Simulation summary

matlockite-type BaFI
functional: HSE06@PBE
computed VBM–CBM gap: 5.0 eV

orthorhombic zirconium ruthenium phosphide (space group Pnma, no. 62), (001) surface plane, t_film = 7.3 Å
functional: SevenNet-0 (machine-learned potential)
surface formation energy: 1.6 J/m²

tetragonal KH2N (space group P42/ncm, no. 138), (100) surface plane, t_film = 12.4 Å
functional: DFT (r2SCAN)
surface formation energy: 0.1 J/m²

Y2Sc2AlPN4 (space group Imm2), (010) surface, 9.1 Å film
functional: SCAN
remark: doubtful: it includes the strain energy of another functional's geometry
surface formation energy: 1.0 J/m²

cubic AlNiCoRu (space group F-43m, no. 216), neutral nickel-on-cobalt antisite defect (Ni_{Co}), 32-atom cell, μ_i = μ_i(pure element)
functional: MACE-MPA-0 (machine-learned potential)
E_f: -0.3 eV

monoclinic Bi2Sb2Se3Te3 (space group Cm, no. 8), neutral tellurium vacancy (V_{Te}) (site 3 of 3), 30-atom cell, μ_i = μ_i(pure element)
functional: PET-MAD-S 1.6+D3(BJ) (machine-learned potential)
E_f: 1.9 eV

cubic calcium fluoride hydride (space group F-43m, no. 216), (110) surface plane, t_film = 5.8 Å
functional: HSE06@PBE
computed VBM–CBM gap: 4.7 eV

tetragonal WGeSi (space group I4mm, no. 107), (110) surface plane, t_film = 9.2 Å
functional: DFT-PBEsol
remark: doubtful
N(E) within ~0.2 eV of E_F: 0.565 states/eV per atom

4H-gallium(II) selenide, ultrathin sheet, 3L
functional: PET-OMAD-S+D3(BJ) (machine-learned potential)
cleaving energy: 0.5 J/m²

orthorhombic Cd3SeTe2 (space group Imm2, no. 44), (010) surface plane, t_film = 13.8 Å
functional: DFT-PBEsol
conduction band minimum below the vacuum level: 4.4 eV

monoclinic AlSc2N3 (space group C2/c, no. 15)
functional: PET-OMat-S (machine-learned potential)
remark: without LO-TO splitting
top zone-centre optical mode: 676 cm-1

monoclinic SnTiZrPb3O9 (space group Pm, no. 6)
functional: LAK
remark: doubtful: it includes the strain energy of another functional's geometry
E_form: -2.4 eV per atom

hexagonal Cu2ScN2I (space group P-6m2, no. 187), (11-20) surface plane, t_film = 8.1 Å
functional: DFT (LDA)
N(E) within ~0.2 eV of E_F: 0.716 states/eV per atom

monoclinic Ge2BiSb3Te8 (space group Pm, no. 6)
functional: r2SCAN+rVV10
remark: doubtful: it includes the strain energy of another functional's geometry
E_form: -0.1 eV per atom

TaNb2N3 (space group Cm), (010) surface, 7.3 Å film
functional: DFT-PBEsol
N(E) within ~0.2 eV of E_F: 0.557 states/eV per atom

trigonal Co2Rh (space group P-3m1, no. 164), (10-10) surface plane, t_film = 9.0 Å
functional: DFT-PBE
N(E) within ~0.2 eV of E_F: 1.326 states/eV per atom
spin polarisation near the Fermi level: -44.93 %
maximum spin magnetic moment on a single atom: 1.934 μ_B